First-principles data

## Ti5NbAl2C4 in P3m1
PET-OMAD-S (machine-learned potential) results
lowest ω_opt(Γ) (< 0 if imaginary): 72.18 cm⁻¹

## H-type La2Si2O7 in P-1, +0.8% uniaxial strain along [010]
GGA-PBEsol results
lowest ω_opt(Γ) (< 0 if imaginary): 46.36 cm⁻¹
direction-averaged optical dielectric constant: 3.748
zero-frequency electronic refractive index (directional average): 1.936
expt.: unstrained La2Si2O7 (phase not stated): refractive index = 1.762 (at 589 nm, greatest principal value)

## ordered In2.5Ga0.5Te4 in I-4
MACE-MPA-0 (machine-learned potential) results
lowest ω_opt(Γ) (< 0 if imaginary): 25.24 cm⁻¹

## stannite Cu2ZnSiS4 in I-42m
PET-OMat-S (machine-learned potential) results
lowest ω_opt(Γ) (< 0 if imaginary): 80.34 cm⁻¹

## C15 ScCo2
GGA-PBEsol results
lowest ω_opt(Γ) (< 0 if imaginary): 159.4 cm⁻¹

## CsLuZnF6 in P312
optB88-vdW results
lowest ω_opt(Γ) (< 0 if imaginary): 62.49 cm⁻¹

## VCo7 in P-6m2
SevenNet-l3i5 (machine-learned potential) results
lowest ω_opt(Γ) (< 0 if imaginary): 83.11 cm⁻¹

## VSn2TaO8 in Immm
GGA-PBEsol results
lowest ω_opt(Γ) (< 0 if imaginary): 71.82 cm⁻¹